[ΔSCF with r2SCAN] h-BN strained by (−1, −1)% with C substituting for B at (-1,0) and (1,1) and for N at (0,0) and (1,0): triplet level above the ground state = 1.72 eV